Computed values

r2SCAN+rVV10 predicts that a lone iridium adatom at a B step on Ir(111) whose edge has bismuth in every second site (remark: this method missed its lab check on barriers; the adatom is metastable, as it's lower once it enters or rearranges the surface; it may sink or react before it hops; the added element's arrangement is assumed) has an upper-terrace diffusion barrier (hopping) of 0.311 eV, a hop barrier for an adatom attached at the step's foot, moving along the step of 1.091 eV, a step-descent barrier by hopping, from the upper step edge of 1.605 eV, an Ehrlich–Schwöbel barrier via hopping (saddle-point energy at the step minus that on the terrace) of 1.274 eV, a push-out barrier for step descent, from the upper edge of 0.558 eV and a saddle-point energy for step descent by exchange relative to the terrace-diffusion saddle point of 0.227 eV.
r2SCAN meta-GGA gives the Σ9 (771)/(-5-57)[1-10] asymmetric tilt grain boundary in diamond-cubic Ge (remark: a lower structure may exist) a d_min(Ge-Ge) of 2.40 Å.
rev-vdW-DF2//r2SCAN+rVV10 gives the reaction O-H* + RuO4 → O-RuO3(OH)* on amorphous SiO2 after drying, with exposed, strained Si and a free OH coverage of 1.4 per nm² (supercell area of 1.45 nm²) (remark: not checked against measurements; one patch of a glass that a learned potential made; the slab has a lower form) a reaction energy from the separated reactants to the adsorbed products of 0.54 eV.
transition-state theory on ωB97M-V//r2SCAN+rVV10 predicts that acetylacetone (enol) adsorbed on β-phase Si3N4(0001) covered by 6.0 OH and 6.0 NH per nm² (10 Pa gas pressure, 1.50 nm² cell) (remark: not checked against measurements; the slab has a lower form) has a base-10 logarithm of the equilibrium fractional coverage of the intact adsorbate at 250 °C, without reactions of -5.8.
ωB97M-V//ωB97X-D3(BJ) gives the gas-phase dissociation ReO3(OMe)⁻ → ReO3⁻ + OCH3 (remark: not checked against measurements) a ΔE_diss(0 K) of 2.01 eV.
r2SCAN meta-GGA predicts that a nearest-neighbor O_i–B_Si pair in Si (charge -1, C1 but nearly Cs symmetry, atom: the defect's O, with 2 Si as neighbours) has a bond angle θ(Si-O-Si) of 174 deg.
PW6B95-D3(BJ)//ωB97X-D3(BJ) predicts that the reaction Co(CH2CHCH2)(CO)3(g) + SiH2Cl2(g) → Co(SiHCl2)(CO)3(g) + CH3CHCH2(g) (remark: not checked against measurements; part of the path wasn't followed, so the barrier may be higher) has a H(TS) − H(separated reactants) at 298 K on the singlet (S = 0) surface of 79.7 kJ mol⁻¹.
HSE06 on r2SCAN+rVV10 geometries gives RP-phase Sr2TiO4 ((001) film clamped to the lattice of SrMoO3, space group Fmm2) (remark: not checked against measurements) a calculated E_gap of 3.46 eV.
r2SCAN meta-GGA predicts that a Zn atom (bonded to 5 O; 3.13 Å from the defect) at interstitial H (charge +1; as a hydroxyl; nearest metals Ga at 2.5 Å, In at 2.5 Å, In at 2.6 Å, Ga at 2.7 Å and In at 2.8 Å) in amorphous In-Ga-Zn oxide (In:Ga:Zn = 4:2:3) (remark: not checked against measurements; a learned potential made the glass; without the cell's charged background, about 0.2 eV higher per unit of positive charge; with the core hole its sign may differ) has an initial-state Zn 1s binding energy relative to the average for zinc in the defect-free film of -0.08 eV and a Zn 1s BE shift (initial state only, same atom, defective minus pristine) of 0.00 eV.
rev-vdW-DF2//r2SCAN+rVV10 predicts that the reaction Hf(OtBu)4 → C16H35HfO4* + H* (by C-H scission; Hf(OtBu)4 = tetrakis(tert-butoxo)hafnium) at a full inhibitor layer of ethanol (bound by EtOH → C2H5O* + ½ H2; 5.7 per nm²) on bare Ru(0001) slab (supercell area of 1.57 nm²) (remark: not checked against measurements; the inhibitors move aside, over an unknown barrier) has a TS energy relative to separated reactants of 1.37 eV, a transition-state energy relative to the adsorbed state of 2.09 eV, a ΔETS, inhibited minus uninhibited surface, each at its best site of 2.91 eV and a reaction energy from the separated reactants to the adsorbed products of 1.09 eV.
HSE06-D3(BJ)//r2SCAN+rVV10 predicts that a neutral N atom on Si's site in hydrogen-covered (000-1) surface of 4H-SiC (simulation cell of area 0.98 nm²) (remark: includes a rearrangement of the surface; its k-points omit Γ, so the gap may be too wide) has a calculated gap of the thin slab with its surface states (with N in the sixth atomic layer) of 1.88 eV, a highest occupied level of the slab (with N in the sixth atomic layer, relative to vacuum) of -3.54 eV and a lowest unoccupied level of the slab (with N in the sixth atomic layer, relative to vacuum) of -1.66 eV.
HSE06 ΔSCF on r2SCAN geometries gives an O atom (neighbours In at 2.14 Å (which has 6 O), In at 2.20 Å (5 O), In at 2.21 Å (6 O), In at 2.23 Å (6 O); 3.87 Å from the defect) at interstitial H (charge -1; as H on metal; nearest metals In at 1.9 Å, In at 2.0 Å, In at 2.7 Å, In at 2.9 Å and In at 3.4 Å) in amorphous In-Zn-O with In:Zn = 5:1 (remark: not checked against measurements; a learned potential made the glass; usually not the lowest form at this charge; includes a lasting rearrangement of the glass; without the cell's charged background, about 0.2 eV higher per unit of positive charge) a ΔBE(O 1s) relative to the O mean in the defect-free film of -0.07 eV.
LAK on r2SCAN geometries predicts that a Ga atom (neighbours O at 1.77, 1.85, 1.87 and 1.89 Å; nearest metal Zn at 2.78 Å; 3.78 Å from the defect) at interstitial H (charge +1; as a hydroxyl; nearest metals In at 2.4 Å, In at 2.6 Å, Ga at 2.6 Å, Ga at 2.6 Å and Zn at 2.7 Å) in a-InGaZnO (In:Ga:Zn = 3:2:1) (remark: such values missed their lab check; a learned potential made the glass) has a ⁷¹Ga NMR quadrupolar coupling parameter C_Q of -28.8 MHz and an electric-field-gradient (EFG) asymmetry η of 0.23.
r2SCAN ΔSCF on r2SCAN+rVV10 geometries gives a surface Hf atom (bonded to 6 O, and to O of the adsorbate; 1.4 Å below the adsorbate-free surface's top heavy atom) beside intact adsorbed MoO2Cl2 on clean (-111) face of HfO2 in the monoclinic phase (surface coverage 0.76 nm⁻²) (remark: its lab check passed, but had no case like this; its calibration, in a metal, may not carry over; less sure for a transition metal in a compound) a Hf 4f7/2 BE (vs. E_vac of the adsorbate-free surface, one-point calibration to experiment) of 21.51 eV.
r2SCAN+rVV10 predicts that the reaction Al(CH3)3(g) → Al(CH3)2* + CH3* (dissociative adsorption; Al(CH3)2 goes to the C atom and CH3 to the Si atom) at two bonded surface atoms (bare Si and bare C) on 4H-SiC(11-20), otherwise H-terminated (surface supercell of 1.07 nm²) (remark: this method missed its lab check on barriers; no saddle was found; the barrier from the intact adsorbed state is unknown) has an activation energy from the start of the reaction path of 0.00 eV.
RPBE predicts that the hcp Ru(0001) / 14.3 O atoms per nm² / CsCl-type RuAl(110) junction (from bottom to top, 15:8 cell coincidence, strain no more than 2%, close-packed rows aligned) (remark: the same calculation in r2SCAN missed its lab check; an idealized interface; a lower structure may exist) has a minimum work of separation of 2.25 J m⁻².
HSE06 on r2SCAN+rVV10 geometries predicts that monoclinic (P21/c) Hf0.5Zr0.5O2 with Ge on 3.12% of the cation sites (stress-free, one quasi-random Zr16Hf15GeO64 cell) (remark: not checked against measurements) has a total energy relative to the ferroelectric orthorhombic phase (Pca21) of -63.0 meV per formula unit.
HSE06//r2SCAN+rVV10 gives the reaction HCl(g) → HCl(surface, split or whole) on InP(110) slab with 8.2 HCl per nm² adsorbed on its originally bare surface (cell area 1.47 nm²) (remark: r2SCAN+rVV10 missed its lab check on metals; a rebuilt layer, which a real surface needn't reach) an average reaction energy from zero to this coverage of -0.88 eV and a mean ΔE_rxn from 6.1 nm⁻² up to this coverage of -0.32 eV.
ωB97M-V//r2SCAN+rVV10 gives the ligand transfer Cl* + H(Me2amd) → Me2amd* + HCl (Me2amd = N,N'-dimethylacetamidinate), which hands Me2amd to a top Zn atom (originally bonded to 4 Cl) on δ-ZnCl2(100) surface (cell area 1.82 nm²) (remark: r2SCAN+rVV10 missed its lab check on barriers; a lower path may exist; no saddle was found; other bonds change too; the product has a lower form) an intrinsic barrier from the adsorbed state of 2.82 eV.
PW6B95-D3(BJ)//ωB97X-D3(BJ) gives the gas-phase oxidative addition Ru(chd)(CO)2 + SiH2Cl2 → Ru(SiH2Cl)(chd)Cl(CO)2 (chd: 1,3-cyclohexadiene) (remark: the same calculation in ωB97M-V missed its lab check on activation energies; part of the path wasn't followed, so the barrier may be higher) a H(TS) − H(separated reactants) at 298 K on the singlet (S = 0) surface of -17.0 kJ mol⁻¹.
r2SCAN+rVV10 gives polar orthorhombic (Pca21) Hf0.5Zr0.5O2 with Gd on 12.5% of the cation sites and Ta on 12.5% of the cation sites (stress-free, one quasi-random Hf12Zr12Gd4Ta4O64 cell, lowest unconstrained path found for polarization reversal in 32 formula units) (remark: not checked against measurements; the saddle is unconfirmed; may be too low) an energy barrier for polarization reversal of 21.6 meV per formula unit.
r2SCAN meta-GGA predicts that an In atom (neighbours O at 2.09, 2.11, 2.19, 2.23 and 2.36 Å; nearest metal Ga at 2.90 Å; 2.26 Å from the defect) at an O vacancy (charge +2; the missing O was bonded to 1 In, 1 Ga and 2 Zn; nearest metals In at 2.3 Å, Zn at 2.4 Å, Zn at 2.5 Å, Ga at 2.8 Å and Zn at 3.4 Å) in amorphous InGaZnO4 with a low mass density of 5.24 g cm⁻³ (remark: such values missed their lab check, which had only other elements; a learned potential made the glass) has a C_Q (e²qQ/h) of ¹¹⁵In of 287 MHz and an electric-field-gradient (EFG) asymmetry η of 0.44.
r2SCAN on r2SCAN+rVV10 geometries predicts that intact adsorbed TaCl5 on Cu(111) (clean surface) (surface coverage 1.14 nm⁻²) has an adsorbate-modified work function of 5.30 eV.
rev-vdW-DF2 predicts that the sublimation 1/3 Ga3(C6H14Sb)3(Me)6(s) → GaC8H20Sb(g) (C6H14Sb has SMILES C[CH](C)[Sb-][CH](C)C) (P21/c molecular crystal with 4 formula units in the primitive unit cell) (remark: this method missed its lab check on differences between like compounds; this functional's sublimation energies depend on the pseudopotentials) has a sublimation energy excluding zero-point and thermal contributions of 142.7 kJ mol⁻¹ and a Δ_subH at 298 K (approximated by static Δ_subE − 2RT) of 137.8 kJ mol⁻¹.